decomposition of adsorbed CH3C(CH)(O)O to adsorbed CH3C(O)O and adsorbed CH on the Ru(10-11) surface; r2SCAN+rVV10//rev-vdW-DF2 (remark: not checked against measurements); reaction energy (each species adsorbed separately): -1.44 eV